Calculated properties

La4Ir4Zn3Pd (P2/m, monoclinic) / PET-OMAD-S (machine-learned potential) / transverse acoustic velocity vT in polycrystalline form: 1.746 km s⁻¹ / Debye temperature from elastic wave velocities: 220.6 K
RbAg3Se2 (C2/m, monoclinic), Ag(Se)^{×} (site 1 of 2), supercell size: 36 atoms / r2SCAN / calculated largest Eg near the Fermi energy: 0.646 eV / calculated gap between the highest occupied and lowest unoccupied levels: 0.000 eV